{"compound": "methylated amorphous SiO₂ with 2.8 × 10¹⁴ Si-CH₃/cm² and 1.4 × 10¹⁴ OH/cm² (SiOCH model)", "system": "reaction O-H* + HfI4 → O-HfI3* + HI, 1.45 nm² cell", "method": "rev-vdW-DF2//r2SCAN+rVV10", "remark": "not checked against measurements; one patch of a glass that a learned potential made; the slab may have a lower form", "reaction energy (from the separated reactants to the adsorbed products) [eV]": -0.71, "reaction energy (from the separated reactants to the separated products) [eV]": -0.37, "reaction energy (from the separated reactants to the separated products, with the surface annealed) [eV]": -0.54, "desorption energy of the gaseous product [eV]": 0.34}
{"compound": "amorphous Al₂O₃ with 7.2 OH/nm²", "system": "reaction [C4H12NSi]* + Mo(PhEt)2 → [C4H12NSi]Mo(PhEt)* + PhEt (Mo(PhEt)2 = bis(ethylbenzene)molybdenum) at a full inhibitor layer of bis(dimethylamino)dimethylsilane (bound by SiMe2(NMe2)2 + H* → SiC4H12N* + C2H7N; 1.8 per nm²), less one molecule per cell,, 1.11 nm² cell", "method": "rev-vdW-DF2//r2SCAN+rVV10", "remark": "not checked against measurements; one patch of a glass that a learned potential made; the slab has a lower form", "reaction energy (from the separated reactants to the separated products) [eV]": 1.78}
{"compound": "reaction Ni(cyclo[C(CHCH3)CHCHCHCH])* → Ni* + cyclo[C(CHCH3)CHCHCHCH]* on Ni/Si-terminated NiSi(111)", "method": "RPBE//rev-vdW-DF2", "remark": "this method puts whole depositions too far uphill", "reaction energy (each species adsorbed separately) [eV]": 0.53}
{"compound": "clean iridium (111) surface", "system": "reaction F* + SiF3* → SiF4 (ligand's removal by a reducing agent's fragment; following SiF4 → SiF3* + F*; the grafted Si is bonded to one Ir of the surface), 1.02 nm² cell", "method": "r2SCAN+rVV10", "remark": "not checked against measurements", "reaction energy (to the separated products) [eV]": -0.23, "reaction energy (to the adsorbed products, before desorption) [eV]": -0.57, "desorption energy of the gaseous product [eV]": 0.35}
{"compound": "W(110) with 0.9×10¹⁴ Cl/cm² on its terrace", "system": "etch step *WCl4 + *Cl → WCl5(g) (the W is an adatom, and takes Cl from the terrace), 1.13 nm² cell", "method": "RPBE//r2SCAN+rVV10", "remark": "not checked against measurements; the open-shell product is less sure", "reaction energy (to the separated products) [eV]": 4.18}
{"compound": "the reaction CH3OH* → CH3O* + H* on Ru(0001) precovered with 1.3 PhEt per nm²", "system": "1.59 nm² cell, PhEt: ethylbenzene", "method": "rev-vdW-DF2", "remark": "not checked against measurements", "reaction energy (each species adsorbed separately) [eV]": -0.65}
{"compound": "F-doped silicon oxide (SiOF) with 7 at.% F (amorphous Si₃₆F₈O₆₈ model)", "system": "reaction Si-F + H2 → Si-H + HF of one molecule with one Si-F bond, at one 1.58 Å bond picked for a low product, with the attacked Si bonded to 1 F and 3 O, and the leaving F to 1 Si", "method": "rev-vdW-DF2 on r2SCAN+rVV10 geometries", "remark": "the same calculation in r2SCAN+rVV10 missed its lab check on reaction energies; the glass is a bond-switching model", "reaction energy (from the free gas and the empty glass, with the by-product removed to the gas, negative if favourable) [eV]": 1.25}
{"compound": "amorphous Ta₂O₅ with 4.7 OH/nm²", "system": "reaction Mo(NMe2)4 → Mo(NMe2)3* + NMe2* (with one of the surface's OH2 pulled off it and onto the Mo in the product's settled form; Mo(NMe2)4 = tetrakis(dimethylamido)molybdenum), 1.27 nm² cell", "method": "optB88-vdW//r2SCAN+rVV10", "remark": "not checked against measurements; one patch of a glass that a learned potential made; the slab has a lower form", "reaction energy (from the separated reactants to the adsorbed products, with the surface annealed) [eV]": -1.62}
{"compound": "surface reaction CH₃I* → CH₃* + I* on the Si-terminated MnP-type RhSi(011) surface (axes b < a < c)", "method": "rev-vdW-DF2", "remark": "not checked against measurements", "reaction energy (each species adsorbed separately) [eV]": -1.59}
{"compound": "surface reaction SiO(ads) → O(ads) + Si(ads) on Si-terminated C54-phase TiSi₂(111)", "method": "rev-vdW-DF2", "remark": "not checked against measurements; the surface itself rearranges", "reaction energy (each species adsorbed separately) [eV]": -0.10}
{"compound": "reaction Co(iPr-amd)* + H* → Co* + HiPr-amd* on Co/Si-terminated CoSi(100)", "system": "HiPr-amd: N,N'-diisopropylacetamidine, iPr-amd: N,N'-diisopropylacetamidinate", "method": "optB88-vdW//rev-vdW-DF2", "remark": "this method puts whole depositions too far uphill", "reaction energy (each species adsorbed separately) [eV]": 0.69}
{"compound": "(CH₃)₃CN* + O* → CH₃C(CH₂)(CH₃)N* + OH* step on the (321) surface of Mo", "method": "RPBE//rev-vdW-DF2", "remark": "not checked against measurements", "reaction energy (each species adsorbed separately) [eV]": 0.39}
{"compound": "hydrogenated amorphous silicon carbide (SiC:H) with 42% H (modelled as Si40C44H60)", "system": "reaction Si-Si + H2O → Si-OH + H-Si of one molecule with one Si-Si bond, lowest found in a search over such bonds", "method": "PBE0-D3(BJ) on r2SCAN+rVV10 geometries", "remark": "the same calculation in r2SCAN+rVV10 missed its lab check on reaction energies; the glass is a bond-switching model", "reaction energy (from the free gas and the empty glass, negative if favourable) [eV]": -1.42}
{"compound": "amorphous Si₃N₄ with 4.3×10¹⁴ cm⁻² NH₂ and 4.3×10¹⁴ cm⁻² NH", "system": "reaction Mo(PhEt)2 → Mo(PhEt)* + PhEt (Mo(PhEt)2 = bis(ethylbenzene)molybdenum) at a full inhibitor layer of butanal (bound by butanal → C4H8O*; 0.9 per nm²), 1.16 nm² cell", "method": "optB88-vdW//r2SCAN+rVV10", "remark": "not checked against measurements; its edge-sharing tetrahedra may be unusually reactive; one patch of a glass that a learned potential made; the separated products may be too high; the slab has a lower form", "reaction energy (from the separated reactants to the separated products) [eV]": 1.22}
{"compound": "H-terminated Si(100)-(2×1), one H per dimer atom", "system": "etch step (*Si)2(*SiH)SiH + Cl2(g) → (*Si)(*SiH)SiHCl + *SiCl (Cl2 breaking the Si-Si back bond), 1.18 nm² cell", "method": "HSE06-D3(BJ)//r2SCAN+rVV10", "remark": "not checked against measurements; other bonds change too", "reaction energy (from the separated reactants to the product) [eV]": -2.13}
{"compound": "breakdown of CH₂NH already adsorbed on Al/Co-terminated CoAl(110) into CH₂* and NH*", "method": "r2SCAN+rVV10//rev-vdW-DF2", "remark": "not checked against measurements; the slab's lower magnetic state isn't used", "reaction energy (each species adsorbed separately) [eV]": -0.15}